Calculated properties

- Mg₃BiI₃ [Pm]: DFT-PBEsol mean electron mass 0.18 m_e
- AgSbTe [C2/c]: DFT-PBEsol mean electron mass 0.19 m_e
- β-RbSiH₃: DFT (LDA) mean electron mass 1.04 m_e
- Li₂PbGeCl₆ [R3]: DFT-PBEsol mean electron mass 1.17 m_e
- Ba₃NF₃ [P2₁/m]: GLLB-SC mean electron mass 0.72 m_e
- MgZn5S2Se4 [Cm]: DFT (r2SCAN) mean electron mass 0.16 m_e
- RaIn₂Br₆ [R3]: LAK mean electron mass 0.98 m_e
- Ba2CaSnSe3S [Pm]: DFT-PBEsol (remark: doubtful) mean electron mass 0.43 m_e
- MgHg₃ZnS₅ [R3m]: hybrid DFT (HSE06) mean electron mass 0.13 m_e
- Ba₂Cu₂Cd₂S₅ [C2/m]: DFT (r2SCAN) mean electron mass 0.27 m_e
- CsRb₂P [Fm3̄m]: DFT (r2SCAN) mean electron mass 0.19 m_e
- Sn₂AuI₇ [P1̄]: DFT (r2SCAN) (remark: doubtful) mean electron mass 0.68 m_e